Simulation summary

Measurements on Cu2SiS3 (Cc) find a density of 3.63 g/cm³ (low-temperature). r²SCAN gives monoclinic Cu2SiS3 (Cc) a density ρ of 3.99 g cm⁻³, a formation energy ΔEcp relative to the most competing phases of 6 meV per atom and a cohesive energy (E_coh) of 4.10 eV/atom.